Q: What does r²SCAN give for Ga4As2BiP (space group I-4) (under biaxial strain of +1.6% in the (110) plane) (remark: doubtful: the gap is so narrow that the bands may be crossed or inverted)?
A: The calculated direct gap E_g,dir is 0.080 eV.

Task: estimate the HISS result for Ca3SnS4 (space group P4/mmm).
Answer: calculated direct gap E_g,dir 0.941 eV

Q: What does r²SCAN give for InGa2P3 (space group I-4m2) (under biaxial strain of -1.2% in the (001) plane)?
A: The calculated direct gap E_g,dir is 1.673 eV.

Q: What does vdW-DF-cx give for Ca2VAsO7 (space group Cm) (+1% axial strain in the [100] direction)?
A: The calculated direct gap E_g,dir is 3.735 eV.

Task: estimate the LDA result for La2C2N4ClF (space group Pm).
Answer: calculated direct gap E_g,dir 3.441 eV

Q: What does LDA give for BaAg2SnS2Se2 (space group C2) (+2% biaxial strain in (001), no Poisson relaxation)?
A: The calculated direct gap E_g,dir is 0.886 eV.

Q: What does HSE12s give for SrTiNb2O8 (space group C2/m)?
A: The calculated direct gap E_g,dir is 4.949 eV, the Hill-averaged shear modulus G_H is 32.66 GPa, the Hill-averaged Young's modulus is 82.53 GPa, the Poisson's ratio (Hill) is 0.263, the polycrystalline P-wave velocity is 5.064 km/s and the aggregate shear-wave velocity V_S is 2.870 km/s.

Task: estimate the MGGAC result for AgLi2LaP2 (space group P-3m1).
Answer: calculated direct gap E_g,dir 0.948 eV